Relaxed structures from a DFT study of AlH3(N(CH3)3) adsorbed on Al/Ni-terminated NiAl(110) precovered with 2.1 PF3 per nm²

They can include metastable forms and reference structures, such as a clean host or a free molecule. Learned potentials proposed many of the starting structures, and made any amorphous part.

A slab (Al33C3F6H12NNi32P2), relaxed in rev-vdW-DF2 with the first 32 atoms held:
89
Lattice="9.9787 0 0 -3.3262 9.408 0 0 0 25" pbc="T T F"
Ni 0 0 6
Al 2.495 0 6
Ni 4.989 0 6
Al 7.484 0 6
Al -0.832 2.352 6
Ni 1.663 2.352 6
Al 4.158 2.352 6
Ni 6.652 2.352 6
Ni -1.663 4.704 6
Al 0.832 4.704 6
Ni 3.326 4.704 6
Al 5.821 4.704 6
Al -2.495 7.056 6
Ni 0 7.056 6
Al 2.495 7.056 6
Ni 4.989 7.056 6
Al 0.832 1.176 8.037
Ni 3.326 1.176 8.037
Al 5.821 1.176 8.037
Ni 8.316 1.176 8.037
Ni 0 3.528 8.037
Al 2.495 3.528 8.037
Ni 4.989 3.528 8.037
Al 7.484 3.528 8.037
Al -0.832 5.88 8.037
Ni 1.663 5.88 8.037
Al 4.158 5.88 8.037
Ni 6.653 5.88 8.037
Ni -1.663 8.232 8.037
Al 0.832 8.232 8.037
Ni 3.326 8.232 8.037
Al 5.821 8.232 8.037
Ni 4.966 0.008 10.041
Ni 6.686 2.345 10.037
Al 4.162 2.351 10.03
Ni -1.656 4.697 10.038
Al 0.851 4.713 10.02
Ni 3.345 4.706 10.008
Al 2.495 7.05 10.034
Ni 4.997 7.044 10.038
Ni 1.681 2.327 10.087
Al 9.151 2.324 10.074
Al 5.847 4.724 10.074
Al 7.476 7.033 10.117
Ni -0.035 7.064 10.068
Ni -3.308 9.391 10.134
Al -0.841 9.399 10.104
Al 4.18 9.406 10.068
Ni 5.009 3.511 11.921
Ni 0.049 3.579 11.925
Al 5.851 1.151 12.047
Ni 1.677 5.867 11.984
Ni 3.339 8.19 11.959
Ni 3.447 1.21 12.088
Al 7.526 3.502 12.066
Al 2.513 3.569 12.118
Al -0.784 5.829 12.128
Al 4.123 5.859 12.135
Al 0.911 8.18 12.082
Al 5.808 8.169 12.099
Al 0.774 1.258 12.155
Ni -1.629 8.155 12.158
Ni 8.289 1.128 12.26
Ni 6.628 5.786 12.292
H 3.615 1.534 13.592
H -1.755 8.04 13.732
Al 2.391 0.195 13.914
H 1.048 1.206 14.053
P 8.176 1.177 14.321
P 6.596 5.606 14.351
F 6.738 1.129 15.053
F 6.072 4.272 15.06
F 8.815 0.027 15.239
F 8.737 2.391 15.195
F 7.943 5.72 15.232
F 5.752 6.602 15.279
H 1.588 8.666 15.275
H 0.354 7.384 15.489
H 4.36 1.574 15.779
N -0.35 9.364 15.818
C 0.732 8.339 15.881
H -1.886 7.958 16.244
H 2.691 2.013 16.26
C 3.48 1.254 16.351
H 1.014 0.254 16.576
C -1.513 8.913 16.634
H 1.054 8.208 16.927
H 3.755 1.132 17.411
H -1.197 8.784 17.681

A slab (Al33C3F6H12NNi32P2), relaxed in rev-vdW-DF2 with the first 32 atoms held:
89
Lattice="9.9787 0 0 -3.3262 9.408 0 0 0 25" pbc="T T F"
Ni 0 0 6
Al 2.495 0 6
Ni 4.989 0 6
Al 7.484 0 6
Al -0.832 2.352 6
Ni 1.663 2.352 6
Al 4.158 2.352 6
Ni 6.652 2.352 6
Ni -1.663 4.704 6
Al 0.832 4.704 6
Ni 3.326 4.704 6
Al 5.821 4.704 6
Al -2.495 7.056 6
Ni 0 7.056 6
Al 2.495 7.056 6
Ni 4.989 7.056 6
Al 0.832 1.176 8.037
Ni 3.326 1.176 8.037
Al 5.821 1.176 8.037
Ni 8.316 1.176 8.037
Ni 0 3.528 8.037
Al 2.495 3.528 8.037
Ni 4.989 3.528 8.037
Al 7.484 3.528 8.037
Al -0.832 5.88 8.037
Ni 1.663 5.88 8.037
Al 4.158 5.88 8.037
Ni 6.653 5.88 8.037
Ni -1.663 8.232 8.037
Al 0.832 8.232 8.037
Ni 3.326 8.232 8.037
Al 5.821 8.232 8.037
Al 4.164 2.352 10.046
Ni -1.649 4.687 10.007
Ni 3.329 4.724 10.046
Al 5.828 4.701 10.018
Ni 4.979 7.053 10.01
Ni 0.007 0.005 10.13
Ni 4.963 0.002 10.055
Al 7.498 0.008 10.062
Ni 1.663 2.331 10.07
Ni 6.689 2.347 10.059
Al 9.135 2.33 10.074
Al 0.86 4.734 10.055
Al 2.479 7.036 10.081
Al -2.491 7.061 10.058
Ni -0.018 7.064 10.102
Al -0.84 9.403 10.11
Ni 0.023 3.561 11.913
Ni 5.037 3.559 11.94
Al 2.537 3.517 12.05
Ni 6.641 5.833 11.955
Ni 3.351 8.222 11.952
Ni 3.441 1.2 12.132
Al 5.84 1.171 12.063
Al 0.766 1.25 12.134
Al 7.496 3.557 12.137
Al -0.856 5.81 12.101
Al 4.208 5.874 12.144
Ni -1.644 8.114 12.149
Al 0.901 8.202 12.096
Al 5.809 8.16 12.094
Ni 8.275 1.15 12.235
Ni 1.691 5.846 12.274
H 3.538 1.493 13.663
H -1.846 7.962 13.698
Al 2.327 0.142 13.913
H 0.958 1.148 13.936
P 8.198 1.181 14.296
P 1.687 5.671 14.32
F 6.787 1.279 15.066
F 2.043 4.292 15.069
F 8.909 2.302 15.197
F 0.352 5.937 15.191
F 5.405 9.349 15.178
F 2.63 6.574 15.255
H 4.649 0.654 15.774
H 1.048 8.297 15.773
N 2.611 0.076 15.905
H 2.808 2.188 16.017
H -1.237 7.434 16.108
C 0.726 9.25 16.204
H 1.15 1.58 16.28
H -2.6 8.582 16.284
C 2.211 1.393 16.48
C -1.543 8.405 16.515
H 0.872 9.221 17.296
H 2.393 1.383 17.567
H -1.396 8.41 17.607

A slab (Al33C3F6H12NNi32P2), relaxed in rev-vdW-DF2 with the first 32 atoms held:
89
Lattice="9.9787 0 0 -3.3262 9.408 0 0 0 25" pbc="T T F"
Ni 0 0 6
Al 2.495 0 6
Ni 4.989 0 6
Al 7.484 0 6
Al -0.832 2.352 6
Ni 1.663 2.352 6
Al 4.158 2.352 6
Ni 6.652 2.352 6
Ni -1.663 4.704 6
Al 0.832 4.704 6
Ni 3.326 4.704 6
Al 5.821 4.704 6
Al -2.495 7.056 6
Ni 0 7.056 6
Al 2.495 7.056 6
Ni 4.989 7.056 6
Al 0.832 1.176 8.037
Ni 3.326 1.176 8.037
Al 5.821 1.176 8.037
Ni 8.316 1.176 8.037
Ni 0 3.528 8.037
Al 2.495 3.528 8.037
Ni 4.989 3.528 8.037
Al 7.484 3.528 8.037
Al -0.832 5.88 8.037
Ni 1.663 5.88 8.037
Al 4.158 5.88 8.037
Ni 6.653 5.88 8.037
Ni -1.663 8.232 8.037
Al 0.832 8.232 8.037
Ni 3.326 8.232 8.037
Al 5.821 8.232 8.037
Al 4.165 2.352 10.046
Ni -1.649 4.686 10.006
Ni 3.329 4.723 10.046
Al 5.828 4.701 10.018
Ni 4.979 7.054 10.011
Ni 0.008 0.005 10.13
Ni 4.964 0.002 10.054
Al 7.499 0.008 10.063
Ni 1.664 2.33 10.07
Ni 6.69 2.347 10.059
Al 9.136 2.33 10.073
Al 0.86 4.733 10.055
Al 2.48 7.036 10.081
Al -2.49 7.061 10.059
Ni -0.017 7.062 10.102
Al -0.839 9.402 10.11
Ni 0.023 3.559 11.913
Ni 5.037 3.559 11.94
Al 2.537 3.516 12.049
Ni 6.64 5.833 11.955
Ni 3.352 8.222 11.952
Al 0.768 1.248 12.136
Ni 3.443 1.199 12.13
Al 5.842 1.171 12.062
Al 7.496 3.558 12.137
Al -0.857 5.808 12.1
Al 4.208 5.874 12.145
Al 0.903 8.202 12.095
Al 5.811 8.16 12.096
Ni 8.278 1.152 12.236
Ni -1.642 8.113 12.15
Ni 1.689 5.845 12.272
H 3.548 1.491 13.659
H -1.834 7.959 13.701
Al 2.334 0.141 13.913
H 0.962 1.143 13.94
P 8.199 1.19 14.298
P 1.673 5.665 14.318
F 6.788 1.314 15.065
F 2.004 4.278 15.063
F 8.927 2.298 15.199
F 0.338 5.949 15.184
F 5.382 9.348 15.18
F 2.627 6.549 15.259
H 4.691 0.571 15.746
H 1.01 8.229 15.805
N 2.63 0.087 15.904
H 2.916 2.19 15.993
H -1.298 7.47 16.131
C 0.734 9.209 16.204
H 1.231 1.657 16.253
H -2.614 8.673 16.3
C 2.283 1.427 16.462
C -1.564 8.457 16.529
H 0.885 9.21 17.296
H 2.458 1.421 17.55
H -1.412 8.468 17.621

A slab (Al33C3F6H12NNi32P2), relaxed in rev-vdW-DF2 with the first 32 atoms held:
89
Lattice="9.9787 0 0 -3.3262 9.408 0 0 0 25" pbc="T T F"
Ni 0 0 6
Al 2.495 0 6
Ni 4.989 0 6
Al 7.484 0 6
Al -0.832 2.352 6
Ni 1.663 2.352 6
Al 4.158 2.352 6
Ni 6.652 2.352 6
Ni -1.663 4.704 6
Al 0.832 4.704 6
Ni 3.326 4.704 6
Al 5.821 4.704 6
Al -2.495 7.056 6
Ni 0 7.056 6
Al 2.495 7.056 6
Ni 4.989 7.056 6
Al 0.832 1.176 8.037
Ni 3.326 1.176 8.037
Al 5.821 1.176 8.037
Ni 8.316 1.176 8.037
Ni 0 3.528 8.037
Al 2.495 3.528 8.037
Ni 4.989 3.528 8.037
Al 7.484 3.528 8.037
Al -0.832 5.88 8.037
Ni 1.663 5.88 8.037
Al 4.158 5.88 8.037
Ni 6.653 5.88 8.037
Ni -1.663 8.232 8.037
Al 0.832 8.232 8.037
Ni 3.326 8.232 8.037
Al 5.821 8.232 8.037
Ni 4.983 0.012 9.998
Ni 1.654 2.351 10.012
Al 0.816 4.712 10.027
Ni 3.323 4.682 10.042
Ni 8.299 4.722 10.025
Al 2.473 7.055 10.027
Ni 0.006 0.009 10.088
Al 7.5 0.035 10.069
Al 9.126 2.344 10.082
Al 4.166 2.378 10.065
Ni 6.646 2.37 10.093
Al 5.812 4.711 10.101
Ni -0.045 7.064 10.071
Ni 5.005 7.059 10.052
Al 7.473 7.06 10.137
Al -0.853 9.39 10.074
Ni 3.313 1.189 11.937
Ni 3.311 8.24 11.934
Ni 0.006 3.582 11.963
Ni 1.609 5.873 11.961
Al 4.045 5.917 12.042
Al 5.77 1.155 12.089
Al 0.832 1.25 12.098
Al 2.442 3.537 12.128
Al 7.523 3.56 12.073
Al 0.887 8.238 12.091
Al 5.8 8.242 12.09
Ni 4.944 3.527 12.189
Al -0.857 5.871 12.152
Ni 6.514 5.904 12.214
Ni 8.286 1.184 12.274
Ni -1.613 8.296 12.264
H 4.742 3.228 13.694
H 6.286 6.322 13.71
Al 5.869 4.605 14.177
P 8.186 1.046 14.337
P -1.342 8.445 14.316
H 2.774 5.371 14.761
H 3.717 6.873 14.97
F 0.124 8.319 14.955
F 1.605 0.381 15.094
F 6.792 1.147 15.117
H 7.018 3.981 15.1
F 5.312 9.09 15.066
F 9.003 2.009 15.297
C 3.425 5.929 15.448
F -2.03 7.457 15.368
H 3.559 3.297 15.715
N 4.636 5.129 15.765
H 5.749 6.859 16.282
C 4.219 3.847 16.398
H 2.867 6.149 16.375
H 5.11 3.239 16.609
C 5.472 5.897 16.728
H 6.381 5.328 16.955
H 3.681 4.056 17.337
H 4.899 6.075 17.653

A slab (Al33C3F6H12NNi32P2), relaxed in rev-vdW-DF2 with the first 32 atoms held:
89
Lattice="9.9787 0 0 -3.3262 9.408 0 0 0 25" pbc="T T F"
Ni 0 0 6
Al 2.495 0 6
Ni 4.989 0 6
Al 7.484 0 6
Al -0.832 2.352 6
Ni 1.663 2.352 6
Al 4.158 2.352 6
Ni 6.652 2.352 6
Ni -1.663 4.704 6
Al 0.832 4.704 6
Ni 3.326 4.704 6
Al 5.821 4.704 6
Al -2.495 7.056 6
Ni 0 7.056 6
Al 2.495 7.056 6
Ni 4.989 7.056 6
Al 0.832 1.176 8.037
Ni 3.326 1.176 8.037
Al 5.821 1.176 8.037
Ni 8.316 1.176 8.037
Ni 0 3.528 8.037
Al 2.495 3.528 8.037
Ni 4.989 3.528 8.037
Al 7.484 3.528 8.037
Al -0.832 5.88 8.037
Ni 1.663 5.88 8.037
Al 4.158 5.88 8.037
Ni 6.653 5.88 8.037
Ni -1.663 8.232 8.037
Al 0.832 8.232 8.037
Ni 3.326 8.232 8.037
Al 5.821 8.232 8.037
Al 2.496 0.005 10.045
Al 4.155 2.352 10.025
Al 0.832 4.713 10.042
Ni 3.331 4.7 10.01
Al 2.489 7.049 10.043
Ni -0.007 7.062 10.022
Ni 1.668 9.391 10.008
Ni -0.001 0.034 10.094
Al 7.497 0.009 10.082
Ni 1.64 2.341 10.056
Ni 6.666 2.339 10.061
Al 9.134 2.343 10.096
Al 5.832 4.718 10.088
Ni 8.306 4.721 10.056
Ni 4.999 7.046 10.063
Al 7.469 7.045 10.081
Ni 3.329 1.192 11.946
Ni -1.646 8.266 11.939
Ni 4.962 3.499 11.953
Ni 0.014 3.567 11.957
Ni 1.654 5.892 11.986
Ni 3.298 8.202 11.955
Al 5.756 1.159 12.089
Al 7.482 3.535 12.085
Al 2.492 3.55 12.113
Al -0.798 5.901 12.133
Al 4.105 5.867 12.122
Al 5.819 8.232 12.085
Ni 8.285 1.178 12.242
Al 0.823 8.239 12.182
Al 0.87 1.197 12.321
Ni 6.639 5.884 12.258
H 1.102 1.258 14.169
P 8.051 1.071 14.298
P 6.614 5.867 14.331
H 3.809 3.098 14.725
F 6.594 1.152 14.963
H 1.43 3.788 14.972
F 6.992 4.539 15.139
F 5.267 6.152 15.143
F 5.187 9.186 15.102
H 3.318 0.034 15.244
F 7.539 6.845 15.18
F 8.712 2.139 15.28
Al 1.94 0.776 15.547
C 3.853 2.989 15.818
H 4.596 2.219 16.058
C 1.522 3.64 16.058
N 2.522 2.575 16.34
H 4.149 3.952 16.266
H 0.546 3.341 16.459
H 1.842 4.588 16.523
H 0.896 0.257 16.634
C 2.628 2.384 17.81
H 3.345 1.579 18.022
H 1.647 2.107 18.214
H 2.98 3.315 18.282

A slab (Al33C3F6H12NNi32P2), relaxed in rev-vdW-DF2 with the first 32 atoms held:
89
Lattice="9.9787 0 0 -3.3262 9.408 0 0 0 27.5" pbc="T T F"
Ni 0 0 6
Al 2.495 0 6
Ni 4.989 0 6
Al 7.484 0 6
Al -0.832 2.352 6
Ni 1.663 2.352 6
Al 4.158 2.352 6
Ni 6.652 2.352 6
Ni -1.663 4.704 6
Al 0.832 4.704 6
Ni 3.326 4.704 6
Al 5.821 4.704 6
Al -2.495 7.056 6
Ni 0 7.056 6
Al 2.495 7.056 6
Ni 4.989 7.056 6
Al 0.832 1.176 8.037
Ni 3.326 1.176 8.037
Al 5.821 1.176 8.037
Ni 8.316 1.176 8.037
Ni 0 3.528 8.037
Al 2.495 3.528 8.037
Ni 4.989 3.528 8.037
Al 7.484 3.528 8.037
Al -0.832 5.88 8.037
Ni 1.663 5.88 8.037
Al 4.158 5.88 8.037
Ni 6.653 5.88 8.037
Ni -1.663 8.232 8.037
Al 0.832 8.232 8.037
Ni 3.326 8.232 8.037
Al 5.821 8.232 8.037
Al 2.497 0.009 10.047
Al 4.156 2.344 10.047
Ni 1.66 2.365 10.027
Al 0.833 4.714 10.045
Ni 3.33 4.692 10.025
Al 2.493 7.049 10.048
Ni -0.005 7.068 10.03
Ni 1.668 9.396 10.025
Al 7.496 0.008 10.088
Ni 9.966 0.015 10.062
Ni 6.662 2.333 10.062
Al 9.139 2.343 10.085
Al 5.831 4.712 10.088
Ni 8.303 4.722 10.063
Ni 5 7.037 10.063
Al 7.475 7.046 10.089
Ni 3.327 1.177 11.988
Ni 4.97 3.493 11.964
Ni 0.025 3.566 11.959
Ni 1.661 5.879 11.985
Ni 3.311 8.201 11.965
Ni -1.639 8.268 11.962
Al 0.874 1.193 12.124
Al 5.779 1.155 12.129
Al 7.488 3.52 12.08
Al -0.792 5.898 12.139
Al 4.112 5.86 12.128
Al 5.827 8.223 12.087
Ni 8.322 1.175 12.242
Al 2.497 3.528 12.184
Ni 6.653 5.872 12.247
Al 0.835 8.232 12.186
P 8.325 1.138 14.326
P 6.608 5.797 14.334
F 6.975 1.36 15.128
F 9.209 2.165 15.143
F 6.928 4.429 15.075
F 5.27 6.128 15.113
F 5.462 9.236 15.096
F 7.573 6.714 15.181
H 1.927 1.15 15.384
H -0.814 8.869 15.569
H 4.179 1.942 15.897
H 4.726 0.242 16.11
C 2.074 0.318 16.098
H 1.108 0.019 16.524
C 4.294 1.113 16.619
N 2.981 0.735 17.188
H 2.247 2.739 17.235
H 4.966 1.422 17.43
H 0.527 7.471 17.452
C 2.394 1.884 17.917
H 1.429 1.584 18.343
Al -0.091 8.544 18.492
H 3.069 2.177 18.731
H -1.618 8.31 18.938
H 0.922 9.197 19.551

A slab (Al32F6Ni32P2), relaxed in rev-vdW-DF2 with the first 32 atoms held:
72
Lattice="9.9787 0 0 -3.3262 9.408 0 0 0 25" pbc="T T F"
Ni 0 0 6
Al 2.495 0 6
Ni 4.989 0 6
Al 7.484 0 6
Al -0.832 2.352 6
Ni 1.663 2.352 6
Al 4.158 2.352 6
Ni 6.652 2.352 6
Ni -1.663 4.704 6
Al 0.832 4.704 6
Ni 3.326 4.704 6
Al 5.821 4.704 6
Al -2.495 7.056 6
Ni 0 7.056 6
Al 2.495 7.056 6
Ni 4.989 7.056 6
Al 0.832 1.176 8.037
Ni 3.326 1.176 8.037
Al 5.821 1.176 8.037
Ni 8.316 1.176 8.037
Ni 0 3.528 8.037
Al 2.495 3.528 8.037
Ni 4.989 3.528 8.037
Al 7.484 3.528 8.037
Al -0.832 5.88 8.037
Ni 1.663 5.88 8.037
Al 4.158 5.88 8.037
Ni 6.653 5.88 8.037
Ni -1.663 8.232 8.037
Al 0.832 8.232 8.037
Ni 3.326 8.232 8.037
Al 5.821 8.232 8.037
Ni 4.989 0 10.008
Ni 1.669 2.359 10.022
Al 4.163 2.36 10.044
Ni -1.663 4.704 10.016
Al 0.836 4.714 10.043
Ni 3.326 4.704 10.032
Al 5.816 4.694 10.043
Al 2.489 7.048 10.044
Ni 4.984 7.049 10.022
Ni 0 0 10.114
Al 7.499 0.013 10.085
Ni 6.675 2.336 10.071
Al 9.139 2.336 10.087
Al -2.487 7.072 10.087
Ni -0.022 7.072 10.071
Al -0.847 9.395 10.085
Ni 3.34 1.206 11.959
Ni 4.992 3.527 11.977
Ni 0.028 3.561 11.96
Ni 6.625 5.847 11.96
Ni 1.66 5.881 11.977
Ni 3.312 8.202 11.959
Al 0.862 1.232 12.099
Al 5.778 1.166 12.113
Al 7.483 3.562 12.125
Al -0.83 5.846 12.125
Al 0.874 8.242 12.114
Al 5.79 8.176 12.099
Ni 8.314 1.173 12.236
Al 2.506 3.542 12.184
Al 4.146 5.866 12.184
Ni -1.663 8.235 12.236
P 8.2 1.158 14.317
P -1.551 8.248 14.318
F 6.823 1.486 15.04
F -0.177 7.917 15.043
F 1.466 0.176 15.118
F 5.183 9.231 15.117
F 9.102 2.126 15.182
F -2.458 7.282 15.18
